Simulation summary

the gas-phase reaction ScCp2Cl → ScCpCl + Cp
functional: a collision-limit estimate on CCSD(T)//PBE0-D3(BJ) with Lindemann falloff
remark: not checked against measurements; the program warned about an electronic state
log10 of an upper bound on the rate constant in s⁻¹ (300 °C, in 100 Pa of N2): -21.0

amorphous SiO2 with 4.1 OH/nm², reaction O-H* + Ru(chd)(CO)3 → O-Ru(CO)3(chd·H)* (Ru(chd)(CO)3 = tricarbonyl(1,3-cyclohexadiene)ruthenium) at a full inhibitor layer of (dimethylamino)trimethylsilane (bound by SiMe3(NMe2) + H* → SiC3H9* + C2H7N; 2.8 per nm²), surface cell area 1.45 nm²
functional: optB88-vdW//r2SCAN+rVV10
remark: not checked against measurements; from a constrained structure, not a true saddle; one patch of a glass that a learned potential made; the slab has a lower form
transition-state energy (relative to the separated reactants): 4.01 eV
activation barrier (from the adsorbed state): 4.76 eV
shift of the transition-state energy by the inhibitor (inhibited less uninhibited surface, each at its best site): 4.35 eV

RuAl (CsCl structure) Σ3 (112)[1-10] STGB containing Ti substituted for Ru, 1.15 solute atoms/nm²
functional: RPBE
remark: not checked against measurements
segregation energy from the same sort of site in bulk RuAl (negative if bound) (most stable site): -0.76 eV

gas-phase dissociative ionization e⁻ + W(NtBu)2(NMe2)2 → W(NtBu)2(NMe2)⁺ + NMe2 + 2 e⁻
functional: ωB97M-V//ωB97X-D3(BJ)
remark: not checked against measurements
thermochemical threshold energy at 0 K: 10.26 eV

SiMe2(NMe2)2 adsorbed on bare Ir(111), 0.98 intact molecules per nm²
functional: r2SCAN+rVV10
deformation energy of the surface: 0.28 eV
deformation energy of the adsorbate: 0.85 eV
interaction energy of the deformed adsorbate and surface: -3.18 eV
nonlocal dispersion term of the adsorption energy: -1.10 eV

single Al adatom on suspended graphene with one C vacancy, biaxially stretched by 4%
functional: HSE06+rVV10 on r2SCAN+rVV10 geometries
remark: not checked against measurements; leaving the opening costs more
barrier to pass through the sheet from where it lands: 0.00 eV

hafnium zirconate (Pc), hydrogen–oxygen defect pair (H_i–O_i), polar orthorhombic phase, Hf and Zr in alternate (001) planes, charge +1, at a 3-fold site of O, C1 symmetry, local vibrational mode: the 2nd highest of 4, mainly a stretch of O-O
functional: DFT (r2SCAN)
remark: its lab check passed, but had no case like this
isotope shift of the harmonic wavenumber (¹⁸O in place of ¹⁶O at the defect's O): -24.8 cm-1
isotope shift of the harmonic wavenumber (¹⁸O in place of ¹⁶O at an O 1.45 Å from the defect's O): -29.5 cm-1

V_O–N complex near the a-HfO2/a-In2O3 interface, depth in a-HfO2 = 1.0 Å, relative to interface 1
functional: hybrid DFT (HSE06)
remark: one site in one model; one charge is only metastable; includes a wider rearrangement of the stack; this method missed its lab check
transition level above valence band of amorphous In2O3 (+2/+1): 2.36 eV

the aqueous cleavage of the Si-O bond of Si(OSiH3)2(CH3)-OSiH3 (a cluster model of a low-k organosilicate) by HF with acetic acid, 3 further explicit waters, etchant at 1 mol/L, its parts already together, associative path
functional: PBE0-D3(BJ)/SMD//B3LYP-D4
remark: this method missed its lab check; in ωB97M-V/SMD it lies below a neighboring minimum, so is no barrier from that side
Gibbs energy of the third transition state relative to the separated reactants (Si-O breaks, 25 °C): 58.1 kJ/mol

HCl/anatase-TiO2(101) (coverage 0.9 nm⁻², clean starting surface), 1.16 nm² supercell
functional: r2SCAN+rVV10
shift of the vacuum level from the unmodified surface (against the potential deep in the slab): 0.28 eV

Al3Ta (I4/mmm), (211) surface, outer planes as cut: Al/Al/Al/Ta at depths of 0.0/0.4/0.8/1.3 Å, axes: 3.8 × 3.8 × 8.6 Å
functional: r2SCAN+rVV10//rev-vdW-DF2
remark: not checked against measurements
work function: 4.28 eV
lab value: Al3Ta (phase not stated): work function 3 eV (1500 K, approximate)

diamond cubic elemental silicon, indium–iron defect pair (In_Si–Fe_i), charge +1, spin 2, about Cs symmetry, nucleus: Si with 4 Si at 2.34 to 2.40 Å and 1 Fe at 2.84 Å, 2.84 Å from the atom with the most spin, mean of 2 alike
functional: r2SCAN on HSE06 geometries
net spin on the atom (in its Voronoi cell): -0.003 electrons

bare Cu(111), O atom (in CH3O; bonded to C, and to 3 Cu of the surface) of reacted Ge(OMe)4 (split into C3H9GeO3 (on Cu) and CH3O (on Cu)), coverage 1.14 per nm²
functional: r2SCAN+rVV10
remark: other products may be lower
bond length O-C: 1.42 Å
shortest bond length O-Cu (to the surface): 2.00 Å
longest bond length O-Cu (to the surface): 2.03 Å
height above the adsorbate-free surface's top heavy atom: 1.3 Å

reaction Ir(acac)(CO)2* + H* → Ir(CO)2* + Hacac* on Si-terminated IrSi(011) (axes b < a < c), Hacac: acetylacetone (enol), acac: acetylacetonate
functional: optB88-vdW//rev-vdW-DF2
remark: this method puts whole depositions too far uphill
reaction energy (each species adsorbed separately): -0.82 eV

reaction InO(OH)(g) + e⁻ → In(OH)(g) + O⁻(g)
functional: PBE0-D3(BJ)//ωB97X-D3(BJ)
remark: not checked against measurements
thermochemical threshold energy at 0 K: 0.88 eV

In-Ga-Zn oxide (amorphous, 1:2:1 metal atomic ratio), O atom (neighbours Ga at 1.85 Å (which has 4 O), Zn at 1.93 Å (4 O), Zn at 1.98 Å (5 O); 2.59 Å from the defect) at interstitial H (charge 0; as H on metal; nearest metals Zn at 1.7 Å, Ga at 2.3 Å, Ga at 2.6 Å, Ga at 2.9 Å and Ga at 3.0 Å)
functional: LAK on r2SCAN geometries
remark: a learned potential made the glass; this form is never the stable one in HSE06
net s spin on the atom (in its PAW sphere): 0.003 electrons
net p spin on the atom (in its PAW sphere): 0.080 electrons

Al adatom on a freestanding 1T-phase HfS2 monolayer
functional: r2SCAN+rVV10+SOC
remark: such values missed their lab check
transition level above valence band (+2/+1): 0.54 eV
transition level below conduction band (+2/+1): 1.02 eV
transition level relative to the vacuum level (+2/+1): -6.10 eV

solid Ni(C4H7N2O2)2 (C4H7N2O2 has SMILES CC(=N[O-])C(C)=NO), molecular crystal, space group C2/c
functional: rev-vdW-DF2
remark: this method missed its lab check on differences between like compounds; melting and decomposition are ignored; this method overstates metal-organics' vapor pressures, on average over tenfold; the crystal has an imaginary mode; this functional's sublimation energies depend on the pseudopotentials
log10 of the vapor pressure in Pa (25 °C): -9.1
log10 of the vapor pressure in Pa (200 °C): 0.3
log10 of the vapor pressure in Pa (250 °C): 1.8
log10 of the vapor pressure in Pa (300 °C): 3.0
sublimation temperature at a vapor pressure of 1 Torr: 535 K

amorphous In-Ga-Zn oxide (In:Ga:Zn = 1:3:2), Ga atom (bonded to 5 O; 2.39 Å from the defect) at interstitial H (charge -1; as a hydroxyl; nearest metals Ga at 2.4 Å, Zn at 2.5 Å, In at 3.1 Å, Ga at 3.4 Å and Zn at 3.7 Å)
functional: LAK on r2SCAN geometries
remark: such values missed their lab check; a learned potential made the glass; it may ionize in a larger cell; metals trap two of the electrons, and in HSE06 such forms are almost never as stable as charge +1
quadrupole coupling C_Q of ⁷¹Ga: 17.7 MHz

pseudomorphic Pt on TiN(111) with a full monolayer of O on the next N sites
functional: DFT-PBEsol
remark: the same calculation in r2SCAN+rVV10 missed its lab check on wetting; the program warned about an electronic state; an idealized termination
binding energy per atom of the first monolayer against free atoms (positive if bound): 4.36 eV

gas-phase dissociation Ni(CO)2(PMe3) → Ni(CO)2 + PMe3
functional: PBE0-D3(BJ)//ωB97X-D3(BJ)
remark: not checked against measurements
bond dissociation energy at 0 K: 1.61 eV

gaseous InCl2(OH), name: dichloro(hydroxo)indium
functional: ωB97X-D3(BJ)
Hirshfeld charge on the In atom: 0.72 e
least positive Hirshfeld charge on one Cl atom: -0.24 e
most positive Hirshfeld charge on one Cl atom: -0.23 e
Hirshfeld charge on the hydroxo ligand: -0.25 e

hcp elemental ruthenium (P6_3/mmc), platinum–vacancy defect pair (PtRu–VRu), most stable configuration on the diffusion path
functional: RPBE
remark: a rival form or path lies close; the same calculation in PBEsol missed its lab check
relaxation volume: -2.4 Å³

hcp Ti(0001) / C11b MoSi2(110) junction, stacking from bottom to top, 7:3 coincidence cell, strain ≤ 0.5%, close-packed rows rotated by 19° from one crystal to the next
functional: LAK + Landauer transport
remark: the same calculation in r2SCAN missed its lab check on sharp joins of pure metals; an idealized interface; may not be converged; sensitive to the cell, as the crystal has few channels
specific resistance: 11.8 fΩ m²
mean electron reflection probability (incident from the lower Ti): 91.1 %
mean electron reflection probability (incident from the upper MoSi2): 44.5 %
Landauer conductance per area: 0.05727 ×10¹⁵ S/m²